HSE06 on r2SCAN geometries gives heavily doped Ge (Fd-3m) with P substituting for 1.56% of the host atoms (6.8×10²⁰ cm⁻³) (non-SOC calculation, ordered array of neutral impurities, host at its undoped r2SCAN lattice constants, conduction band edge defined at L) (remark: not checked against measurements) an energy of the Γ valley above the CBM (undoped) of -0.042 eV, a Gamma-valley energy shift with respect to the CB edge due to doping of -0.015 eV, an energy of the Δ valley (0.81 of the way from Γ to X) above the conduction band minimum in the undoped host of 0.322 eV and a change in E_valley − Ec on doping for the conduction valley at k = 0.81 ΓX of 0.022 eV. B2GP-PLYP-D3(BJ)//ωB97X-D3(BJ) predicts that the gas-phase dissociative ionization e⁻ + AlCl(OH)2 → AlCl(OH)⁺ + OH + 2 e⁻ (remark: not checked against measurements) has a thermochemical threshold Eth(0 K) of 12.97 eV. HSE06 predicts that a substitutional Pb impurity at the C site (Pb_{C}) in 4H-CSi (P63mc) (lattice site of multiplicity 2 and Wyckoff letter b, bonded to 4 Si, bond lengths averaging 1.88 Å) has a ZPL of the conduction-band-to-defect transition (initial charge state +1) of 2.07 eV, a Franck–Condon shift for electron capture at charge +1 of 0.43 eV, an average phonon energy for electron capture in charge state +1 of 79 meV, a HR factor S, lower limit (e⁻ capture, charge state +1) of 5.4, a classical barrier for nonradiative electron capture in the +1 charge state of 1.59 eV and a peak photon energy emitted if electron capture by the +1 charge state is radiative of 1.64 eV. ωB97M-V//ωB97X-D3(BJ) predicts that ion-pair production in the gas phase (e + GeF(NH2) → Ge(NH2)⁺ + F⁻ + e) (remark: not checked against measurements) has a thermochemical threshold Eth(0 K) of 8.94 eV. r2SCAN with HSE06 band edges gives interstitial Co (Co_{i}) in c-In2O3 (dopant-favourable growth limit, μ_Co − μ_Co(elemental) = 0 eV) (remark: a lower state may be missing; not checked against measurements) an E_f(q = +2, EF = E_VBM) of -2.49 eV, an E_f(q = +1, EF = E_VBM) of -0.20 eV and a formation energy (EF = Eg/2) of 0.12 eV. ωB97M-V/SMD//B3LYP-D4 predicts that Si–N bond cleavage in Si(OH)3-NH2 (silicon nitride cluster model) via acid hydrolysis with aqueous H3O⁺ (explicit solvation by 4 further H2O, 1 mol dm⁻³ etchant, by an associative mechanism) (remark: this method missed its lab check; ωB97M-V's Si-N barriers are far below those from measured etch rates) has a Gibbs energy of activation at 25 °C taken as the largest increase from the reactants or any preceding minimum of 28.1 kJ mol⁻¹ and a log10 of the per-bond transition state theory rate in s⁻¹ at 25 °C in 1 M etchant of 7.9. RPBE + transition-state theory with r2SCAN vibrations gives Pd2Si (P-62m) (Si-rich by 0.2 at.%) (remark: the same calculation in r2SCAN missed its lab check on diffusion in compounds; the crystal distorts easily, so it may depend on the cell; a lower path may exist) an Ea of Pd net-transport diffusivity (not tracer) at 300 °C, ⊥ c of 1.13 eV. r2SCAN+rVV10 gives Ga2S3 (monolayer, structure type α-In2Se3) (at +4% biaxial strain, in a form that is polar, but stacked as AbBaC, on the polar form's lattice) (remark: not checked against measurements) a total energy minus that of the polar structure of 3.25 meV per 5-atom cell.